{"formula": "t-ZrO2", "case": "interstitial Ni", "xc": "HSE06 hybrid DFT", "remark": "a lower state may be missing; this method missed its lab check on levels", "zero-phonon line energy E_ZPL for capture of a hole by the defect with charge +1 [eV]": 3.66, "E_rel (h⁺ capture at q = +1) [eV]": 1.40, "average phonon energy ⟨ħω⟩ for hole trapping at a defect of charge +1 [meV]": 54, "lower bound on the Huang–Rhys factor S for hole capture in charge state +1": 26.1, "classical activation energy for non-radiative capture of a hole by the defect with charge +1 [eV]": 0.90, "free-to-bound emission peak (radiative hole capture, initial q = +1) [eV]": 2.25}
{"formula": "2H-WS2", "sg": "P63/mmc, No. 194", "case": "Pd incorporated on the W sublattice", "xc": "DD-RSH-CAM", "zero-phonon transition energy for electron capture by the q = 0 defect [eV]": 0.95}
{"formula": "hexagonal La2O3", "sg": "P-3m1", "case": "Mo on La's site", "xc": "r²SCAN with HSE06 band edges", "zero-phonon transition energy for electron capture by the q = +3 defect [eV]": 2.73, "lattice relaxation energy for electron capture by the +3 charge state [eV]": 1.08, "average phonon energy ⟨ħω⟩ for electron trapping at a defect of charge +3 [meV]": 75, "Huang–Rhys factor (lower bound) for electron capture in the +3 charge state": 14.4, "classical barrier for nonradiative electron capture in the +3 charge state [eV]": 0.64, "emission bandwidth at 300 K for electron capture by a center of charge +3 [eV]": 0.71}
{"formula": "CuAu-ordered GaAlAs2", "case": "Pt incorporated on the Ga sublattice, alloy with ordered site occupancies", "xc": "r²SCAN with HSE06 band edges", "zero-phonon transition energy for electron capture by the q = 0 defect [eV]": 0.96, "lattice relaxation energy for electron capture by the 0 charge state [eV]": 0.12, "average phonon energy ⟨ħω⟩ for electron trapping at a defect of charge 0 [meV]": 31, "Huang–Rhys factor (lower bound) for electron capture in the 0 charge state": 4.0, "classical barrier for nonradiative electron capture in the 0 charge state [eV]": 1.43, "emission bandwidth at 300 K for electron capture by a center of charge 0 [eV]": 0.20}
{"formula": "zeta-Nb2O5", "case": "W incorporated on the Nb sublattice", "xc": "HSE06 hybrid DFT", "remark": "a lower state may be missing", "zero-phonon line energy E_ZPL for capture of a hole by the defect with charge 0 [eV]": 3.62, "E_rel (h⁺ capture at q = 0) [eV]": 0.90, "average phonon energy ⟨ħω⟩ for hole trapping at a defect of charge 0 [meV]": 89, "lower bound on the Huang–Rhys factor S for hole capture in charge state 0": 10.0, "classical activation energy for non-radiative capture of a hole by the defect with charge 0 [eV]": 2.07, "free-to-bound emission peak (radiative hole capture, initial q = 0) [eV]": 2.73}
{"formula": "3C-SiC", "sg": "F-43m", "case": "Na on Si's site", "xc": "r²SCAN with HSE06 band edges", "zero-phonon line energy E_ZPL for capture of a hole by the defect with charge -1 [eV]": 1.81, "E_rel (h⁺ capture at q = -1) [eV]": 0.32, "average phonon energy ⟨ħω⟩ for hole trapping at a defect of charge -1 [meV]": 74, "lower bound on the Huang–Rhys factor S for hole capture in charge state -1": 4.3, "classical activation energy for non-radiative capture of a hole by the defect with charge -1 [eV]": 1.72, "FWHM at 300 K of the luminescence from hole capture by a centre of charge -1 [eV]": 0.38}
{"formula": "Al1 As4 In3", "sg": "P-43m, No. 215", "case": "interstitial Ru, alloy with ordered site occupancies", "xc": "HSE06 hybrid DFT", "remark": "a lower state may be missing; this method missed its lab check on levels", "zero-phonon line energy E_ZPL for capture of a hole by the defect with charge 0 [eV]": 0.67}
{"formula": "alpha-Si3N4", "sg": "P31c", "case": "interstitial C", "xc": "r²SCAN with HSE06 band edges", "remark": "a lower state may be missing", "zero-phonon line energy E_ZPL for capture of a hole by the defect with charge -2 [eV]": 3.22, "E_rel (h⁺ capture at q = -2) [eV]": 1.36, "FWHM at 300 K of the luminescence from hole capture by a centre of charge -2 [eV]": 0.74}
{"formula": "2H-MoS2", "case": "interstitial C", "xc": "HSE06 hybrid DFT", "remark": "a lower state may be missing; this method missed its lab check on levels", "zero-phonon line energy E_ZPL for capture of a hole by the defect with charge -1 [eV]": 0.75, "E_rel (h⁺ capture at q = -1) [eV]": 0.57, "average phonon energy ⟨ħω⟩ for hole trapping at a defect of charge -1 [meV]": 27, "lower bound on the Huang–Rhys factor S for hole capture in charge state -1": 20.9, "classical activation energy for non-radiative capture of a hole by the defect with charge -1 [eV]": 0.01}
{"formula": "α-Al2O3", "sg": "R-3c, No. 167", "case": "Sr incorporated on the Al sublattice", "xc": "DD-RSH-CAM", "remark": "a lower state may be missing; a charge may not be stable; this method missed its lab check on levels", "zero-phonon transition energy for electron capture by the q = 0 defect [eV]": 7.49, "lattice relaxation energy for electron capture by the 0 charge state [eV]": 1.95, "average phonon energy ⟨ħω⟩ for electron trapping at a defect of charge 0 [meV]": 93, "Huang–Rhys factor (lower bound) for electron capture in the 0 charge state": 21.0, "classical barrier for nonradiative electron capture in the 0 charge state [eV]": 3.93, "PL band maximum ħω_max for radiative capture of a CBM electron in charge state 0 [eV]": 5.54}
{"formula": "As1 In4 P3", "sg": "P-43m, No. 215", "case": "B incorporated on the P sublattice, alloy with ordered site occupancies", "xc": "r²SCAN+rVV10 with HSE06 band edges", "zero-phonon line energy E_ZPL for capture of a hole by the defect with charge -2 [eV]": 0.59, "E_rel (h⁺ capture at q = -2) [eV]": 0.22, "average phonon energy ⟨ħω⟩ for hole trapping at a defect of charge -2 [meV]": 23, "lower bound on the Huang–Rhys factor S for hole capture in charge state -2": 9.8, "classical activation energy for non-radiative capture of a hole by the defect with charge -2 [eV]": 0.15, "FWHM at 300 K of the luminescence from hole capture by a centre of charge -2 [eV]": 0.26}
{"formula": "Ga1 In1 O4 Zn1", "sg": "R3m, No. 160", "case": "Ba incorporated on the Ga sublattice", "xc": "r²SCAN with HSE06 band edges", "remark": "this method missed its lab check on levels", "zero-phonon transition energy for electron capture by the q = 0 defect [eV]": 1.71, "lattice relaxation energy for electron capture by the 0 charge state [eV]": 0.99, "average phonon energy ⟨ħω⟩ for electron trapping at a defect of charge 0 [meV]": 43, "classical barrier for nonradiative electron capture in the 0 charge state [eV]": 0.13, "emission bandwidth at 300 K for electron capture by a center of charge 0 [eV]": 0.59}
{"formula": "α-AlF3", "sg": "R-3c, No. 167", "case": "As incorporated on the F sublattice", "xc": "DD-RSH-CAM", "zero-phonon transition energy for electron capture by the q = +2 defect [eV]": 7.78, "lattice relaxation energy for electron capture by the +2 charge state [eV]": 2.66, "average phonon energy ⟨ħω⟩ for electron trapping at a defect of charge +2 [meV]": 56, "Huang–Rhys factor (lower bound) for electron capture in the +2 charge state": 47.6, "classical barrier for nonradiative electron capture in the +2 charge state [eV]": 2.47, "PL band maximum ħω_max for radiative capture of a CBM electron in charge state +2 [eV]": 5.12}
{"formula": "ScAl7N8", "sg": "Cm", "case": "Mg on Sc's site, an ordered alloy", "xc": "DD-RSH-CAM", "remark": "a lower state may be missing; this method missed its lab check on levels", "zero-phonon transition energy for electron capture by the q = 0 defect [eV]": 4.57, "lattice relaxation energy for electron capture by the 0 charge state [eV]": 0.88, "average phonon energy ⟨ħω⟩ for electron trapping at a defect of charge 0 [meV]": 73, "Huang–Rhys factor (lower bound) for electron capture in the 0 charge state": 12.0, "classical barrier for nonradiative electron capture in the 0 charge state [eV]": 3.85, "PL band maximum ħω_max for radiative capture of a CBM electron in charge state 0 [eV]": 3.69}
{"formula": "zinc blende BP", "sg": "F-43m, No. 216", "case": "La incorporated on the B sublattice", "xc": "r²SCAN with HSE06 band edges", "remark": "not converged with the cell's size", "zero-phonon transition energy for electron capture by the q = +1 defect [eV]": 1.31}
{"formula": "hexagonal MoTe2", "case": "Si incorporated on the Te sublattice", "xc": "r²SCAN+rVV10 with HSE06 band edges", "remark": "a lower state may be missing", "zero-phonon line energy E_ZPL for capture of a hole by the defect with charge -1 [eV]": 1.00, "E_rel (h⁺ capture at q = -1) [eV]": 0.36, "average phonon energy ⟨ħω⟩ for hole trapping at a defect of charge -1 [meV]": 21, "lower bound on the Huang–Rhys factor S for hole capture in charge state -1": 17.0, "classical activation energy for non-radiative capture of a hole by the defect with charge -1 [eV]": 0.28, "FWHM at 300 K of the luminescence from hole capture by a centre of charge -1 [eV]": 0.33}
{"formula": "rock salt MgO", "case": "interstitial Al", "xc": "r²SCAN with HSE06 band edges", "remark": "a lower state may be missing; an unsure finite-size correction", "zero-phonon line energy E_ZPL for capture of a hole by the defect with charge +2 [eV]": 4.44, "E_rel (h⁺ capture at q = +2) [eV]": 2.55, "average phonon energy ⟨ħω⟩ for hole trapping at a defect of charge +2 [meV]": 50, "lower bound on the Huang–Rhys factor S for hole capture in charge state +2": 50.7, "classical activation energy for non-radiative capture of a hole by the defect with charge +2 [eV]": 0.35, "FWHM at 300 K of the luminescence from hole capture by a centre of charge +2 [eV]": 0.97}
{"formula": "h-BN", "case": "Co incorporated on the B sublattice", "xc": "r²SCAN+rVV10 with HSE06 band edges", "remark": "this method missed its lab check on levels", "zero-phonon line energy E_ZPL for capture of a hole by the defect with charge -1 [eV]": 2.93, "E_rel (h⁺ capture at q = -1) [eV]": 0.45, "average phonon energy ⟨ħω⟩ for hole trapping at a defect of charge -1 [meV]": 110, "lower bound on the Huang–Rhys factor S for hole capture in charge state -1": 4.1, "classical activation energy for non-radiative capture of a hole by the defect with charge -1 [eV]": 3.39, "FWHM at 300 K of the luminescence from hole capture by a centre of charge -1 [eV]": 0.53}
{"formula": "zinc blende ZnTe", "case": "B incorporated on the Te sublattice", "xc": "HSE06 hybrid DFT", "zero-phonon transition energy for electron capture by the q = -1 defect [eV]": 1.29, "lattice relaxation energy for electron capture by the -1 charge state [eV]": 0.32, "average phonon energy ⟨ħω⟩ for electron trapping at a defect of charge -1 [meV]": 32, "Huang–Rhys factor (lower bound) for electron capture in the -1 charge state": 10.1, "classical barrier for nonradiative electron capture in the -1 charge state [eV]": 0.74, "PL band maximum ħω_max for radiative capture of a CBM electron in charge state -1 [eV]": 0.97}
{"formula": "C", "sg": "Fd-3m", "case": "Br on C's site", "xc": "HSE06 hybrid DFT", "zero-phonon line energy E_ZPL for capture of a hole by the defect with charge 0 [eV]": 3.02, "E_rel (h⁺ capture at q = 0) [eV]": 0.61, "average phonon energy ⟨ħω⟩ for hole trapping at a defect of charge 0 [meV]": 75, "lower bound on the Huang–Rhys factor S for hole capture in charge state 0": 8.2, "classical activation energy for non-radiative capture of a hole by the defect with charge 0 [eV]": 2.36, "free-to-bound emission peak (radiative hole capture, initial q = 0) [eV]": 2.41}
{"formula": "zinc blende GeSi", "case": "Sr incorporated on the Si sublattice", "xc": "HSE06 hybrid DFT", "remark": "not converged with the cell's size; a charge may not be stable", "zero-phonon line energy E_ZPL for capture of a hole by the defect with charge -1 [eV]": 0.63}
{"formula": "wurtzite AlN", "sg": "P63mc", "case": "Pt on Al's site", "xc": "HSE06 hybrid DFT", "zero-phonon line energy E_ZPL for capture of a hole by the defect with charge -1 [eV]": 2.82, "E_rel (h⁺ capture at q = -1) [eV]": 0.62, "average phonon energy ⟨ħω⟩ for hole trapping at a defect of charge -1 [meV]": 73, "lower bound on the Huang–Rhys factor S for hole capture in charge state -1": 8.5, "classical activation energy for non-radiative capture of a hole by the defect with charge -1 [eV]": 1.98, "free-to-bound emission peak (radiative hole capture, initial q = -1) [eV]": 2.21}
{"formula": "AlSb", "sg": "F-43m", "case": "Ti on Al's site", "xc": "DD-RSH-CAM", "remark": "this method missed its lab check on levels", "zero-phonon transition energy for electron capture by the q = 0 defect [eV]": 0.96, "lattice relaxation energy for electron capture by the 0 charge state [eV]": 0.10, "PL band maximum ħω_max for radiative capture of a CBM electron in charge state 0 [eV]": 0.86, "emission bandwidth at 300 K for electron capture by a center of charge 0 [eV]": 0.17}
{"formula": "Hf1 O4 Zr1", "sg": "P21, No. 4", "case": "Na incorporated on the Hf sublattice, alloy with ordered site occupancies", "xc": "r²SCAN with HSE06 band edges", "zero-phonon transition energy for electron capture by the q = -1 defect [eV]": 4.19, "lattice relaxation energy for electron capture by the -1 charge state [eV]": 3.79, "average phonon energy ⟨ħω⟩ for electron trapping at a defect of charge -1 [meV]": 49, "Huang–Rhys factor (lower bound) for electron capture in the -1 charge state": 77.4, "classical barrier for nonradiative electron capture in the -1 charge state [eV]": 0.01}